wurtzite AlN (space group P63mc), Sc on Al's site next to interstitial N, charge 0, spin 1/2, about Cs symmetry, nucleus: Sc with 6 N at 2.03 to 2.78 Å, part of the defect, 2.08 Å from the atom with the most spin by DFT-HSE06 (remark: transition-metal guests' couplings missed their lab check) → ⁴⁵Sc principal hyperfine coupling constant (smallest in magnitude) -11.0 MHz, intermediate-magnitude principal value of the ⁴⁵Sc hyperfine tensor -13.7 MHz, ⁴⁵Sc A-tensor principal component of largest magnitude -13.8 MHz, ⁴⁵Sc hyperfine A_iso (core-polarization term) 1.85 MHz
GaN (gallium nitride), Ca–Sc complex (CaGa–ScGa), charge +1, spin 1, about Cs symmetry, nucleus: Sc with 4 N at 2.02 to 2.08 Å, part of the defect, 4.84 Å from the atom with the most spin by DFT-HSE06 (remark: transition-metal guests' couplings missed their lab check) → ⁴⁵Sc principal hyperfine coupling constant (smallest in magnitude) -0.02 MHz, intermediate-magnitude principal value of the ⁴⁵Sc hyperfine tensor -0.19 MHz, ⁴⁵Sc A-tensor principal component of largest magnitude -0.37 MHz, ⁴⁵Sc hyperfine A_iso (core-polarization term) -0.03 MHz
monoclinic ZrO2 (space group P21/c), Sc on Zr's site next to Sc on Zr's site, charge -1, spin 1/2, about C1 symmetry, nucleus: Sc with 7 O at 2.06 to 2.27 Å, part of the defect, 2.15 Å from the atom with the most spin by DFT-HSE06 (remark: transition-metal guests' couplings missed their lab check; this charge is never the stable one) → ⁴⁵Sc principal hyperfine coupling constant (smallest in magnitude) -13.2 MHz, intermediate-magnitude principal value of the ⁴⁵Sc hyperfine tensor -14.2 MHz, ⁴⁵Sc A-tensor principal component of largest magnitude -14.5 MHz, ⁴⁵Sc hyperfine A_iso (core-polarization term) 1.58 MHz
m-hafnium oxide, Sc–Y complex (ScHf–YHf), charge -1, spin 1/2, about C1 symmetry, nucleus: Sc with 7 O at 2.06 to 2.26 Å, part of the defect, 2.15 Å from the atom with the most spin by DFT-HSE06 (remark: transition-metal guests' couplings missed their lab check; this charge is never the stable one) → ⁴⁵Sc principal hyperfine coupling constant (smallest in magnitude) -12.1 MHz, intermediate-magnitude principal value of the ⁴⁵Sc hyperfine tensor -13.1 MHz, ⁴⁵Sc A-tensor principal component of largest magnitude -13.6 MHz, ⁴⁵Sc hyperfine A_iso (core-polarization term) 1.54 MHz